Calculated properties

According to transition-state theory on ωB97M-V//r2SCAN+rVV10, the reaction C4H11O2Si* + H* → C4H10 + H2O2Si* at a full inhibitor layer of butyltrihydroxysilane (bound by Si(nBu)(OH)3 + H* → SiC4H11O2* + H2O; 2.8 per nm²) on a-SiO2 slab with 4.1 surface OH per nm² (A = 1.45 nm² per cell) (remark: r2SCAN+rVV10 missed its lab check on layers' densities and losses; a higher saddle may lie on the way; one patch of a glass that a learned potential made; the slab has a lower form; with estimated vibrations) has a log10 of the net rate per site in s⁻¹, ignoring competing reactions (150 °C) of -17.2, a log10 of the net rate per site in s⁻¹, ignoring competing reactions (250 °C) of -11.4, a log10 of the net rate per site in s⁻¹, ignoring competing reactions (350 °C) of -7.5 and a log10 of the net rate per site in s⁻¹, ignoring competing reactions (450 °C) of -4.7.